DFT results

DFT-r2SCAN gives a neutral In-on-Sn antisite in Cu4In3Sn (Pmm2) (32-atom cell, from the pure elements) a formation enthalpy of -0.2 eV. DFT-r2SCAN predicts that a neutral Y-on-Fe antisite defect (YFe) (site 1 of 2) in Fe6 Ga6 Y1 (Immm) (26-atom supercell, referenced to the pure elements) (remark: doubtful) has a formation enthalpy of 2.4 eV.